First-principles data

crystal & system & method & Rh-C distance in the transition state (breaking bond) [Å] & magnitude of the transition state's imaginary frequency (rigid slab) [cm-1] & net Bader charge on the adsorbate in the transition state [e] & zero-point correction to the forward barrier [eV] \\
\hline
reaction Rh(hfac)(CO)2* → Rh(hfac)(CO)* + CO* on Rh(100) & hfac: hexafluoroacetylacetonate & rev-vdW-DF2 & 2.76 & 70 & -1.13 & -0.01 \\